Computed values

crystal & space group & functional & hole effective mass along b [mₑ] & hole effective mass along a [mₑ] & m$_{h}$* (∥ c) [mₑ] \\
\hline
Cs8Bi2Te & Immm & r2SCAN+rVV10 & 1.0 & 1.3 & 3.5 \\